First-principles data

PET-OMAD-S+D3(BJ) (machine-learned potential) gives an atomically thin sheet of AsBrZn₂ (parallel bilayer, Br-on-Zn stacking) a binding energy of the two layers of 0.391 J/m². r2SCAN meta-GGA predicts that MgCdSi2As4 [I-4] has a lattice constant a of 5.913 Å, a lattice constant c of 10.82 Å, a density of 4.323 g/cm³, a mean distance to the nearest neighbour of 2.429 Å and a mean distance from As to its 4 nearest neighbours of 2.497 Å. GGA-PBEsol gives ordered K₀.₅Li₀.₅Ta₀.₅Nb₀.₅O₃ [R3] (superlattice with 1/1 periodicity) a density of 5.556 g/cm³, a mean distance to the nearest neighbour of 1.993 Å, a lattice constant a of 5.558 Å, a lattice constant c of 13.94 Å, a mean distance from Nb to its 3 nearest neighbours of 1.886 Å and a mean distance from Ta to its 3 nearest neighbours of 1.911 Å. PET-OMAD-S (machine-learned potential) predicts that AsCdLaLiSb [Pmmm] (superlattice with 1/1 periodicity) has an energy of formation of -0.65 eV/atom. HSE06 hybrid DFT predicts that an atomically thin sheet of SeTeW (remark: doubtful) has an electron affinity of 3.72 eV. GGA-PBEsol gives ordered TaSn₀.₅Si₀.₅C₂ [P3m1] (superlattice with 3/3 periodicity) a density of states within about 0.4 eV of the Fermi level of 0.324 states/eV per atom. HSE06 hybrid DFT gives a sheet of In2SeS (two layers, turned 180°, Se over S) (remark: doubtful) an electron affinity of 4.48 eV. r2SCAN meta-GGA gives ordered ZrS₁.₅Te₀.₅ [C2] a density of 3.311 g/cm³, a mean distance to the nearest neighbour of 2.469 Å, a lattice constant a of 12.43 Å, a lattice constant b of 6.015 Å, a lattice constant c of 6.149 Å and a β of the conventional cell of 117.6 °. GGA-PBEsol gives IMg₂P [R3m] (remark: doubtful) a hole mass (harmonic mean over directions) of 0.423 m_e. r2SCAN meta-GGA gives ordered Ta₀.₅Nb₀.₅C [Pmm2] a density of 10.68 g/cm³, a mean distance to the nearest neighbour of 2.265 Å, a lattice constant a of 2.864 Å, a lattice constant b of 3.054 Å, a lattice constant c of 5.293 Å and a mean distance from C to its 6 nearest neighbours of 2.272 Å. PBE+D3(BJ) predicts that a sheet of Bi2Te3 (two layers, parallel, Te over a deeper Te) has an electron affinity of 4.41 eV. PET-OMat-S (machine-learned potential) gives Al2VSbO8 [P3m1] (1 + 1 superlattice) a volume of 22.9 Å³/atom.